Q: What does DFT (r2SCAN) give for the lead indium fluoride PbInF₄ (P-1, triclinic)?
A: The electrons per atom (filled shells, In 5p) is 0.5, the band centre from the valence band top (filled shells, In 5p) is -4.67 eV, the electrons per atom (filled shells, F 2p) is 5.6 and the band centre from the valence band top (filled shells, F 2p) is -4.04 eV.

Q: What does DFT (r2SCAN) give for Li₃In(BO₃)₂ (P2₁/c, monoclinic)?
A: The mean Bader charge (Li) is 0.90 e, the mean Bader charge (In) is 1.98 e, the mean Bader charge (B) is 2.41 e and the mean Bader charge (O) is -1.58 e.

Q: What does DFT (r2SCAN) give for Pd₄CuAg intermetallic (P4/mmm, tetragonal) (remark: metallic, and in good metals electrons carry most of the heat)?
A: The bulk over shear modulus is 3.21, the longitudinal sound speed is 4.56 km/s, the transverse sound speed is 2.14 km/s, the mean sound speed is 2.41 km/s, the Debye temperature is 292 K and the minimum lattice thermal conductivity is 0.82 W/(m K).

Q: What does DFT (r2SCAN) give for La₂Co₃Ni intermetallic (R-3m, rhombohedral)?
A: The bulk modulus is 88 GPa.

Q: What does DFT (r2SCAN) give for HfZrTiNi₂Pd₂As₄ (Pm, monoclinic)?
A: The nearest neighbours (Ni–As) is 2.36 Å, the nearest neighbours (Pd–As) is 2.48 Å, the nearest neighbours (Ti–As) is 2.50 Å, the nearest neighbours (Hf–As) is 2.70 Å and the nearest neighbours (Zr–As) is 2.72 Å.

Q: What does r²SCAN+rVV10 give for C10H12F8 (P21/c)?
A: The hole mass (along b) is 2.9 m_e, the hole mass (along c) is 3.4 m_e and the hole mass (normal to the bc plane) is 26 m_e.

Task: estimate the r²SCAN shifted to the HSE06 gap result for Mg₇Si₈O₂₂(O₂) (C2/m, monoclinic).
Answer: refractive index at 589 nm (at 32° from c) 1.56, refractive index at 589 nm (along b) 1.56 and refractive index at 589 nm (at 43° from a) 1.58

Q: What does DFT (r2SCAN) give for Ti₂NiPt intermetallic (Pmmn, orthorhombic)?
A: The plasma frequency is 2.79 eV, the rms Fermi velocity is 3.31 ×10⁵ m/s, the resistivity times mean free path is 23.3 ×10⁻¹⁶ Ω m², the lowest plasma frequency is 1.91 eV, the highest plasma frequency is 3.50 eV and the resistivity times mean free path along best axis is 16.4 ×10⁻¹⁶ Ω m².